Computed values

Formula, System, Functional, Remark, Result
amorphous In-Zn-O with In:Zn = 5:1, "In atom (bonded to 5 O and 1 H; to 6 O without the defect; 2.00 Å from the defect) at an O vacancy with one H 2.8 Å away (charge -1; as H on metal; the missing O was bonded to 2 In and 1 Zn; the metals nearest to the vacant site are In at 1.8 Å, Zn at 1.9 Å, In at 2.5 Å, Zn at 2.7 Å and In at 3.6 Å)", HSE06 on r2SCAN geometries, "such values missed their lab check, which had only other elements; a learned potential made the glass; it may ionize in a larger cell; metals trap two of the electrons, and in HSE06 such forms are almost never as stable as charge +1; the sign means little, as η is near 1", quadrupole coupling C_Q of ¹¹⁵In -105 MHz
amorphous In-Zn-O with In:Zn = 2:1, "In atom (bonded to 6 O; 2.99 Å from the defect) at interstitial H (charge +1; as a hydroxyl; nearest metals In at 2.6 Å, In at 2.7 Å, In at 2.8 Å, In at 2.9 Å and In at 3.0 Å)", r²SCAN, "such values missed their lab check, which had only other elements; a learned potential made the glass", quadrupole coupling C_Q of ¹¹⁵In 197 MHz; field-gradient asymmetry η 0.79
"amorphous mixed oxide of indium, gallium and zinc in the atomic proportions 2:1:2", "In atom (with a share of the trapped electrons; neighbours O at 2.11, 2.18 and 2.25 Å; nearest metal In at 2.89 Å; 4.06 Å from the defect) at interstitial H (charge -1; as a hydroxyl; nearest metals Zn at 2.4 Å, In at 2.5 Å, Zn at 2.7 Å, In at 2.9 Å and In at 3.0 Å)", LAK on r2SCAN geometries, "such values missed their lab check, which had only other elements; a learned potential made the glass; it may ionize in a larger cell; metals trap two of the electrons, and in HSE06 such forms are almost never as stable as charge +1", quadrupole coupling C_Q of ¹¹⁵In -331 MHz; field-gradient asymmetry η 0.71
amorphous In-Ga-O with In:Ga = 2:1, "In atom (bonded to 5 O; 2.72 Å from the defect) at an O vacancy with one H 2.8 Å away (charge -1; as H on metal; the missing O was bonded to 2 In and 2 Ga; the metals nearest to the vacant site are In at 1.8 Å, Ga at 1.9 Å, In at 2.2 Å, Ga at 2.5 Å and Ga at 3.6 Å)", HSE06 on r2SCAN geometries, "such values missed their lab check, which had only other elements; a learned potential made the glass; metals trap two of the electrons, and in HSE06 such forms are almost never as stable as charge +1; includes a lasting rearrangement of the glass", quadrupole coupling C_Q of ¹¹⁵In 302 MHz